Computed values

HfCo6Zn5, (010) film, about 12 Å thick ({110} on the underlying cubic axes), with Hg for the outermost Zn
functional: HISS
N(E) within ~0.2 eV of E_F: 0.310 states/eV per atom
spin polarization near the Fermi level: 9.19 %
maximum local spin moment: 1.955 μB

hexagonal HfPo(11-20) surface (P63/mmc), 7.4 Å thin film
functional: HSE
vacuum work function: 3.6 eV

NiCu2Sn4 (C2/m)
functional: MACE-MPA-0 (machine-learned potential)
mean atomic volume: 20 Å³/atom

tetragonal KBa3Nb4O12 (P4/mmm)
functional: DFT-LDA
N(E) within ~0.4 eV of E_F: 0.223 states/eV per atom

monoclinic manganese pyroarsenate (Mn2As2O7) (C2/m), (110) face, 15.7 Å thin film
functional: HSE
remark: not the ground state
mean NN distance: 1.756 Å
height difference between the highest and lowest nuclei in the film: 14.86 Å
shortest interatomic contact: 1.661 Å

β-Ti3Au, substitutional Li on the Ti site, substitution level 1/24
functional: GGA-PBEsol
N(E) within ~0.4 eV of E_F: 1.109 states/eV per atom

Ru4RhAl5, (110)-cut slab, film thickness ~9 Å, {310}-oriented with respect to the parent cubic axes, Pt in place of the outermost Al
functional: optB88-vdW
vacuum work function: 5.2 eV

monoclinic Ti6VRh5 (C2/m), substitutional Ni on the Rh site (next to 4 Rh, 8 Ti and 2 V), substitution level 1/15
functional: HSE
remark: doubtful: the cell isn't fully relaxed
energy of substitution: 1.4 eV

Y5Cu4Al (P4/mmm)
functional: GGA-PBEsol
remark: without LO-TO splitting
maximum zone-center phonon frequency (no LO-TO splitting): 246 cm⁻¹

K3BiO4 (P-1), (110) surface, 7.6 Å film
functional: r²SCAN
remark: doubtful: it includes the strain energy of another functional's geometry
surface formation energy: 0.5 J/m2

monoclinic Ba4GeTeI2 (P2/m), neutral Ba monovacancy (next to 2 Ge, 3 I and 1 Te), vs. pure elements, 32 atoms/cell
functional: HSE
remark: doubtful: it includes the strain energy of another functional's geometry
formation energy E_f: 2.8 eV

molybdenum dioxide (MoO2), (110)-cut slab, thickness of about 10 Å, with substitution of the outermost O by Se
functional: r²SCAN
N(E) within ~0.2 eV of E_F: 0.495 states/eV per atom

orthorhombic Mg5Sn2(110) surface (Ibam), 13.1 Å thin film
functional: HSE
remark: doubtful
vacuum work function: 3.5 eV

orthorhombic BaPd2Al5(010) surface (Immm), 7.3 Å thin film
functional: HSE
vacuum work function: 3.5 eV

orthorhombic Ag2GeSTe2(100) surface (Cmc21), 6.5 Å thin film
functional: HSEsol
remark: doubtful: it includes the strain energy of another functional's geometry
surface formation energy: 0.2 J/m2

tetragonal Ag3SiTe4(100) surface (I-42m), 6.2 Å thin film
functional: GGA-PBEsol
computed E_g: 0.0 eV

monoclinic CaPt3P (Pm), neutral Pt-on-Ca antisite, vs. pure elements, 30 atoms/cell
functional: r²SCAN
formation energy E_f: 3.6 eV

triclinic In4Ga3Te6Se (P-1), neutral Te monovacancy (next to 2 Ga and 4 In), vs. pure elements, 28 atoms/cell
functional: r²SCAN
formation energy E_f: 1.0 eV

tetragonal Rb2AgAuH6(100) surface (I4/mmm), 11.7 Å thin film
functional: HISS
computed E_g: 3.7 eV

monoclinic Ca2Ge3O8 (C2/m)
functional: SevenNet-l3i5 (machine-learned potential)
remark: without LO-TO splitting
maximum zone-center phonon frequency (no LO-TO splitting): 666 cm⁻¹

rhombohedral yttrium scandate (YScO3) (R-3), (10-11) face, 9.1 Å thin film
functional: GGA-PBEsol
ionization potential (IP): 4.6 eV

monoclinic PbMnBr4 (P2/m), two-dimensional structure, 3-layer stack
functional: HSE06+D3
ionization potential (IP): 7.2 eV

Sr8RhAu2 (C2/m), (110) surface, 7.6 Å film
functional: GGA-PBEsol
surface formation energy: 0.5 J/m2

Ti2Rh3Cu (P-3m1), (10-10) surface, 7.4 Å film
functional: HSE
remark: doubtful: it includes the strain energy of another functional's geometry
surface formation energy: 2.4 J/m2